DFT results

PBEsol run on Ni2CaGeSi in P4/nmm, no. 129, cell parameters taken from CaPt2GeSi finished: calculated bandgap = 0.0 eV
DD-RSH-CAM run on dry ice (carbon dioxide) finished: calculated smallest valence-to-conduction band gap at the same k-point = 12.69 eV
WC run on Ru3Cu2Co2 in C2/m (remark: doubtful: it includes the strain energy of another functional's geometry) finished: ΔHf = 0.2 eV per atom
N12 run on Zr3CrSe6 in R-3 finished: ΔHf = -1.1 eV per atom
GW (G0W0@r²SCAN) run on TaLi7O6 in R3, no. 146, biaxially strained by +0.5% in the (10-10) plane finished: calculated smallest valence-to-conduction band gap at the same k-point = 7.277 eV
PBEsol run on SnIn2As in P63/mmc, no. 194 finished: lowest zone-center optical phonon frequency (negative if imaginary) = 34.76 cm-1
rSCAN run on Be4Hg2Se3Te3 in P3m1, no. 156 (remark: doubtful: it includes the strain energy of another functional's geometry) finished: ΔHf = -0.4 eV per atom
SevenNet-l3i5 (machine-learned potential) run on Al5NiIrRu3 in P4mm, no. 99 finished: K0 = 201 GPa
GFN1-xTB (tight binding) run on AlGaIn2P4 in R3m, no. 160, (0001) in-plane biaxial strain of +1.6%, no out-of-plane cell relaxation finished: strain energy per atom = 5.822 meV atom⁻¹, average in-plane stress (tensile positive) = 2.371 GPa
PBEsol run on BaAg2Ga in R-3m finished: average DOS within approximately ±0.2 eV of the Fermi level = 0.554 states/eV per atom, avg. Fermi velocity vF = 5.697 10⁵ m/s
PBEsol run on LaYNa2O4 in P2/m, no. 10 finished: static k value = 18
PET-OMat-S (machine-learned potential) run on Cu2NiCo2 in C2/m, no. 12 (remark: without LO-TO splitting) finished: highest phonon wavenumber at q = 0 (without LO–TO splitting) = 268 cm-1
HSEsol run on Ni3In in P63/mmc finished: magnetic moment = 0.4 μB per atom
PBEsol run on Cu7Ni5 in Cmmm, no. 65 finished: cell volume per atom = 11 A^3/atom
AM05 run on RbMgAuTe2 in I-4m2 finished: calculated smallest valence-to-conduction band gap at the same k-point = 0.847 eV
PBEsol run on RuHf3Ca4O12 in P4/mmm, no. 123 finished: cell volume per atom = 13 A^3/atom